Computed values

At the DD-RSH-CAM level, F substituting for P in ordered InAs0.25P0.75 in P-43m (atomically ordered alloy) shows a nearest-neighbor F-In distance (charge state +2) of 2.18 Å, an off-center displacement of F (charge state +2) of 0.82 Å, a nearest-neighbor F-In distance (charge state 0) of 2.16 Å and an off-center displacement of F (charge state 0) of 1.20 Å.

At the HSE06 level, F on Se's site in gamma-InSe in R3m (on the 3a site with 3 In neighbours at a mean 2.65 Å) shows a nearest-neighbor F-In distance (charge state +1) of 2.36 Å, an off-center displacement of F (charge state +1) of 0.91 Å, a nearest-neighbor F-In distance (charge state -1) of 2.09 Å and an off-center displacement of F (charge state -1) of 0.93 Å.

At the r2SCAN level, a F interstitial defect in bixbyite indium sesquioxide in Ia-3 shows a nearest-neighbor F-In distance (charge state 0) of 2.13 Å and a nearest-neighbor F-In distance (charge state -1) of 2.24 Å.